Computed values

| Compound | System | Method | Wiberg bond order from Cu to the ligand's ring N | Lowest Wiberg bond order from Cu to water | Highest Wiberg bond order from Cu to water |
|---|---|---|---|---|---|
| aqueous [Cu(CH₂N₅)(H₂O)₅]⁺ ion | octahedral, doublet, ligand bound by 1 ring N; ligand, in any protonation state: 5-aminotetrazolate | ωB97M-V/SMD//B3LYP-D4 with no outer waters | 0.28 | 0.06 | 0.17 |